| Crystal | Space group | Method | Result |
|---|---|---|---|
| barium nickel arsenide (BaNi$_8$As$_4$) | #87 | r²SCAN | As 4p electron count per atom (filled states) 4.0; centre of gravity of the occupied As 4p states with respect to the Fermi energy -4.74 eV |
| Zr-Ru-Rh compound Zr$_3$RuRh$_2$ | #123 | r²SCAN | unscreened plasma energy of the conduction electrons 5.43 eV; energy of the lowest plasmon mode 11.45 eV; plasmonic figure of merit −ε′/ε″ at 633 nm 0.10; solar absorptance α$_s$ (opaque) 42 %; light transmittance τ$_v$ of a 10 nm layer 36 %; spectral width of the hyperbolic regime 0.00 eV |
| Ba2VSe5 | Cm | r²SCAN+rVV10 | elastic stiffness constant C$_{11}$ 67.7 GPa; elastic stiffness constant C$_{12}$ 26.0 GPa; elastic stiffness constant C$_{13}$ 17.4 GPa; elastic stiffness constant C$_{22}$ 52.4 GPa; elastic stiffness constant C$_{23}$ 25.6 GPa; elastic stiffness constant C$_{33}$ 54.6 GPa |
| C$_{20}$H$_{26}$CdN$_4$O$_{12}$S$_2$ | #2 | r²SCAN+rVV10 shifted to the HSE06 gap | direct absorption onset at α = 1 μm⁻¹ 3.80 eV; computed absorption onset relative to the band gap 0.07 eV; direct absorption onset at α = 10 μm⁻¹ 4.95 eV; α$_{direct}$ at λ = 589 nm 0.00 per μm; ideal PCE at 0.5 μm absorber thickness (direct transitions only) 0.3 % |
| thallium bismuth indium bromide (Tl$_2$BiInBr$_6$) | #146 | r²SCAN+SOC | SOC-induced valence-band spin splitting 29 meV; k-linear spin-splitting coefficient of the valence band 0.48 eV Å; SOC-induced conduction-band spin splitting 220 meV; linear spin-splitting coefficient of the conduction band 1.3 eV Å |
| lanthanum iridium palladium germanide (La$_3$Ir$_2$Pd$_2$Ge$_4$) | #71 | r²SCAN | cell volume per atom 20.9 Å^3/atom |
| Rb2PuO2F4 | C2/m | HSE06 | computed bandgap energy 3.95 eV |
| lithium zirconium chloride (Li$_2$ZrCl$_6$) | #148 | r²SCAN+rVV10 | energy spacing of the two uppermost valence bands 0.09 eV |
| Sr-Pt-In compound Sr$_3$Pt$_5$In$_6$ | #59 | r²SCAN | DOS(E$_F$) (with SOC) 0.48 per eV per atom |
| C12H14Cl2N2Sn | P21/c | r²SCAN+rVV10 | Sn 5p electron count per atom (filled states) 1.4; normalized first moment of the occupied Sn 5p projected density of states about the VBM -3.24 eV; C 2p electron count per atom (filled states) 2.9; normalized first moment of the occupied C 2p projected density of states about the VBM -4.50 eV; Cl 3p electron count per atom (filled states) 5.6; normalized first moment of the occupied Cl 3p projected density of states about the VBM -1.07 eV |
| lanthanum molybdenum oxide (La$_5$Mo$_4$O$_{16}$) | #1 | r²SCAN+U | shear modulus 59.2 GPa; Young's modulus (Y) 155 GPa; Poisson ratio 0.31; ρ$_{calc}$ 6.64 g/cm3; incompressibility K 135 GPa; elastic anisotropy index Aᵁ 0.47 |
| ScAs$_3$S$_6$ | #11 | HSE06 | computed bandgap energy 1.26 eV |
| Ce$_3$CCl$_5$ | #15 | r²SCAN+U shifted to the HSE06 gap | n(589 nm) at 34° from the a axis 2.00; n (E ∥ b, λ = 589 nm) 2.05; index of refraction at 589 nm for light polarized 26° from the c-axis 2.07 |
| SiSeS | #65 | r²SCAN+rVV10 | formation energy -0.61 eV/atom |
| niobium iron boride (Nb$_7$Fe$_3$B$_8$) | #191 | r²SCAN | N(E$_F$) 0.26 per eV per atom |
| Zr5Sn | Cmmm | r²SCAN | dip position in the reflection spectrum 610 nm; dip reflectivity R$_{dip}$ 50 % |